Calculated properties

| formula | space group | case | functional | remark | result | measured |
|---|---|---|---|---|---|---|
| In2SnPb | I-4m2 | uniaxially strained by -1% along [010] | DFT-r2SCAN | - | length of lattice vector a 5.003 angstrom; length of lattice vector c 8.952 angstrom; mass per unit volume 8.235 g/cm3; mean nearest-neighbour distance 3.357 angstrom; shortest bond length from In to its first coordination sphere 3.357 angstrom; distance from In to its farthest first-shell neighbor 3.566 angstrom | - |
| ScAgZn2 | Fm-3m | - | r²SCAN-L | - | average DOS within approximately ±0.2 eV of the Fermi level 0.384 states/eV per atom; Fermi-surface average of vF 5.856 10⁵ m/s | - |
| Pt5Ag3 | Cmmm | - | EAM (force field) | - | bulk modulus B 224 GPa | - |
| Ta2W2Ag | I4/mmm | - | MACE-MPA-0 (machine-learned potential) | doubtful: it relaxed to a cell whose proportions differ from the given one's by over 8% | elastic constant C44 70.34 GPa; ν (Hill average) 0.347; longitudinal acoustic velocity (polycrystalline average) 4.189 km s⁻¹; transverse elastic wave velocity in the polycrystal 2.028 km s⁻¹; Debye temperature ΘD from the average sound velocity 260.3 K | - |
| SiO2 | C2221 | under 4 GPa | PET-OMAD-S (machine-learned potential) | - | bulk modulus B 37 GPa | SiO2 (phase not stated) at ambient pressure: bulk modulus 37.8 GPa (298 K, crystalline, molar volume 22.69 cm3) |
| TlBiF4 | R-3m | - | vdW-DF3-opt2 | - | atomic volume 18.5 Å³/atom | - |
| Cs2SeF2Br2Cl2 | Fmmm | - | DFT-r2SCAN | doubtful: the cell and its end members may not have kept one structure | mixing enthalpy with respect to I4/mmm Cs2SeF2Cl4 and I4/mmm Cs2SeF2Br4 -0.035 meV/atom | - |
| RhB | I4/mmm | - | HISS+SOC | - | atomic volume 11.5 Å³/atom | - |
| GaAlB2Sb4 | Pmm2 | (001) biaxial strain, ε∥ = +3%, ε⊥ = 0 | optPBE-vdW | - | min. optical phonon freq. at Γ (imag. as negative) 62.99 cm⁻¹ | - |
| MgZn2Se3 | Pmn21 | - | DD-PBE0 | - | calculated minimum direct band gap 2.805 eV | - |
| Sc3As2 | R-3m | - | DFT-PBEsol | without LO-TO splitting | ω_max(Γ) 263 cm⁻¹ | - |
| La3AlS | Pm-3m | - | DFT (LDA) | - | atomic volume 31.0 Å³/atom | - |
| Cd3Be4S6Se | R3m | - | DFT-PBEsol | - | hole effective mass mh* harmonically averaged over directions 0.624 mₑ; G_VRH 31.81 GPa; E_VRH 83.18 GPa; elastic constant C11 107.7 GPa; elastic constant C12 44.22 GPa | - |
| PbSnSTe | C2/m | - | SG4 | - | ΔHf -0.38 eV atom⁻¹ | - |
| TaNi6Ga | P4/mmm | - | DFT-r2SCAN | - | ab-plane electron-phonon resistivity at 300 K 16.34 μΩ cm; c-axis resistivity due to electron-phonon scattering at 300 K 20.86 μΩ cm; e-ph coupling constant 0.080; electron mean free path at 300 K 24.95 nm | - |
| GeNbSi2C3Sn | Cm | in the GePbSi2C3Sn lattice | DFT-PBEsol | without LO-TO splitting | ω_max(Γ) 636 cm⁻¹ | - |
| In4TeSe2S | Cm | - | r²SCAN+rVV10 | - | hole effective mass mh* harmonically averaged over directions 0.268 mₑ | - |
| WGa2 | Cmcm | in the WAl2 lattice | DFT-r2SCAN | - | min. optical phonon freq. at Γ (imag. as negative) 103.7 cm⁻¹ | - |
| Ca2Al2O5 | Ima2 | - | MS-B86bl | - | ΔHf -2.94 eV atom⁻¹ | Ca2Al2O5 (phase not stated): formation enthalpy -704 kcal/mol, or -3.39 eV/atom (298 K) |
| CaRhNiSi2 | I-4m2 | - | SevenNet-l3i5 (machine-learned potential) | - | ΔHf -0.81 eV atom⁻¹ | - |
| MgSi2O5 | Cmcm | - | DFT-HSE06 | - | calculated band gap 6.27 eV | - |
| SrAs2 | P21/m | - | DFT-r2SCAN | - | min. optical phonon freq. at Γ (imag. as negative) 69.17 cm⁻¹ | - |
| MoRuP | P-62m | - | DFT-HSE06 | - | atomic volume 13.3 Å³/atom | - |
| Fe6Al3VSi2 | Cmmm | uniaxially strained by -0.8% along [001] | SCAN+rVV10 | - | average DOS within approximately ±0.4 eV of the Fermi level 0.675 states/eV per atom | - |